Calculated properties

ferroelectric orthorhombic hafnium oxide, Zr_{Hf}–Ti_{Hf}, -2 charge state, S = 1, near-C1 symmetry by PBEsol on HSE06 geometries (remark: the electron may be partly the host's own) => total net spin on hafnium atoms 0.21 electrons, total net spin on oxygen atoms 0.31 electrons, total net spin on titanium atoms 1.44 electrons, total net spin on zirconium atoms 0.03 electrons